DFT results

Formula	Space group	Case	Method	Remark	Result
VPbS2	P63/mmc	-2% biaxial strain in the (11-20) plane	DFT (r2SCAN)	doubtful	DOS within ~0.2 eV of EF 0.315 states/eV per atom
IrPtCuAl3	P4mm, no. 99	-	DFT (PBE)	-	DOS within ~0.2 eV of EF 0.337 states/eV per atom
TaNb2WRu2	P4mm, no. 99	(110) plane strained biaxially by +1.5%	DFT (PBEsol)	-	DOS within ~0.2 eV of EF 0.858 states/eV per atom; strain-induced change in total energy 7.460 meV per atom; half-trace of the in-plane stress tensor (compression negative) 5.137 GPa
LaMgGe	I41md	-	DFT (r2SCAN)	-	DOS within ~0.2 eV of EF 0.695 states/eV per atom
WSiC2	P6_3mc, no. 186	-	DFT (PBE)	-	DOS within ~0.2 eV of EF 0.456 states/eV per atom
Pb2TaSnO6	P4/mmm, no. 123	fixed Ca2TaSnO6 cell	DFT (LDA)	-	DOS within ~0.2 eV of EF 0.419 states/eV per atom
SiC	P6_3/mmc, no. 194	-	PBE+D3(BJ)	-	DOS within ~0.2 eV of EF 0.112 states/eV per atom; ΔE (vs. P63mc phase) 713.9 meV per atom
InAlSb2	Cm, no. 8	(100) plane strained biaxially by +0.5%	DFT (r2SCAN)	-	DOS within ~0.2 eV of EF 0.408 states/eV per atom
Cu3PAs	P-6m2, no. 187	-	DFT (PBEsol)	-	DOS within ~0.2 eV of EF 0.752 states/eV per atom
InAl3As4	P2/m, no. 10	-	rev-vdW-DF2	-	DOS within ~0.2 eV of EF 0.315 states/eV per atom
CoIrSi2	P4/mmm, no. 123	-	DFT (PBE)	-	DOS within ~0.2 eV of EF 0.703 states/eV per atom; avg. Fermi velocity vF 3.504 10⁵ m/s
Heusler MnNi2Si	-	-	AM05	-	DOS within ~0.2 eV of EF 0.680 states/eV per atom; avg. Fermi velocity vF 3.901 10⁵ m/s; spin polarization P close to the Fermi level -30.53 %; largest atomic spin magnetic moment 3.200 Bohr magnetons
SnTe	Fm-3m, no. 225	fixed GeTe cell	r2SCAN+rVV10	doubtful	DOS within ~0.2 eV of EF 0.105 states/eV per atom
MoIr	P-3m1, no. 164	-	TPSS	-	DOS within ~0.2 eV of EF 0.932 states/eV per atom
Sr2CrReO6	Fm-3m	-	DFT (PBE)	doubtful	DOS within ~0.2 eV of EF 0.524 states/eV per atom
RuCuAl2	P4/mmm, no. 123	-	DFT (PBEsol)	-	DOS within ~0.2 eV of EF 0.298 states/eV per atom; avg. Fermi velocity vF 6.697 10⁵ m/s; Voigt–Reuss–Hill shear modulus 90.87 GPa; aggregate Young's modulus Y (VRH) 231.6 GPa; C11 267.5 GPa; C12 126.1 GPa
Mn2CoPdGe2	P-6m2, no. 187	-	DFT (PBE)	-	DOS within ~0.2 eV of EF 0.735 states/eV per atom; spin polarization P close to the Fermi level -17.52 %; largest atomic spin magnetic moment 2.869 Bohr magnetons
LaAg2In	Fm-3m	-	SCAN	-	DOS within ~0.2 eV of EF 0.352 states/eV per atom; avg. Fermi velocity vF 6.982 10⁵ m/s
Ga4Sb3P	P-43m, no. 215	-	DFT (PBEsol)	doubtful	DOS within ~0.2 eV of EF 0.037 states/eV per atom
CoCuAl	I4mm, no. 107	-	revPBE	doubtful	DOS within ~0.2 eV of EF 0.505 states/eV per atom
Sb2NAs	P-4m2, no. 115	-	PW91	-	DOS within ~0.2 eV of EF 0.262 states/eV per atom; avg. Fermi velocity vF 4.481 10⁵ m/s
TaNbC2	P-6m2, no. 187	(0001) plane strained biaxially by -0.8%	r2SCAN+SOC	-	DOS within ~0.2 eV of EF 0.769 states/eV per atom; avg. Fermi velocity vF 3.468 10⁵ m/s; strain-induced change in total energy 3.035 meV per atom; half-trace of the in-plane stress tensor (compression negative) -5.329 GPa
TaPtGe	P4/nmm, no. 129	under 6 GPa pressure	DFT (PBEsol)	-	DOS within ~0.2 eV of EF 0.647 states/eV per atom
ZrW2TiSi4	Pm, no. 6	-	DFT (PBE)	-	DOS within ~0.2 eV of EF 0.645 states/eV per atom